CoLiSnTi in #216 | optPBE-vdW | electron effective mass 4.35 m0
Ba2H2Se in #139, -1.6% uniaxial deformation along [100] | DFT (PBEsol) | electron effective mass 0.45 m0
C2N4Si in #224, (001) biaxial strain, ε = +2% | DFT (PBEsol) (remark: doubtful) | electron effective mass 0.80 m0
Kr in #225, under 8 GPa pressure | HSE06+D3 | electron effective mass 0.34 m0; vs experiment: Kr (solid, Fm-3m) at ambient pressure: electron mass = 0.5 m_e (from Wannier series of methyl iodide impurity, impurity absorption spectra)
ZrTiGe2O8 in I-4, +1.2% biaxial strain in the (001) plane | TM (remark: doubtful) | electron effective mass 7.41 m0
AlCdNO in #26, lattice parameters set to ZnAlNO values | DFT-LDA | electron effective mass 0.26 m0
Pd2S6Si in #12 | DFT (PBEsol) | electron effective mass 0.78 m0
O3PtSr in #182, lattice parameters set to CaPtO3 values | DFT (PBEsol) (remark: doubtful) | electron effective mass 1.85 m0
CsRbPdSi2 in P3m1 | hybrid DFT (HSE06) | electron effective mass 0.38 m0
Cs3PS2Se in #9 | DFT-LDA | electron effective mass 0.67 m0
In3LaO12Y4 in #2 | DFT (PBEsol) | electron effective mass 0.42 m0
C12H10Cl2HgN2O4 in #2, under 1.5 GPa pressure | HSE12 (remark: doubtful) | electron effective mass 3.15 m0
BaCu2Se2 in #62 | DFT (PBEsol) | electron effective mass 0.14 m0
Ba4SbTe2Cl in I4/mmm | DFT (PBEsol) (remark: doubtful) | electron effective mass 0.35 m0
FeLiMgO3 in #44 | SCAN | electron effective mass 3.22 m0
Bi4CoRh3S4 in #146 | DFT (PBEsol) (remark: doubtful: the gap is so narrow that the bands may be inverted) | electron effective mass 0.56 m0
C10H14O4Pt in #2, under 1.5 GPa pressure | GLLB-SC (remark: doubtful) | electron effective mass 3.27 m0
HgO2Zn in #166, (10-10) biaxial strain, ε = -2.4% | optB88-vdW (remark: doubtful: a label or description may not fit the structure that was computed) | electron effective mass 0.42 m0
Au2BiCs4P in #38 | hybrid DFT (HSE06) | electron effective mass 0.27 m0
In2Si2O7 in Fd-3m | DFT (r2SCAN) | electron effective mass 0.30 m0
HSScSe in #36 | DFT-LDA | electron effective mass 0.98 m0
YAl2BN4 in P2/m | DFT (PBEsol) | electron effective mass 0.40 m0
Cd4PbS5 in #44 | DFT (r2SCAN) | electron effective mass 0.69 m0
α-cristobalite GeO2 in #92, sheared by +1.2% between the [100] and [001] axes | hybrid DFT (HSE06) | electron effective mass 0.45 m0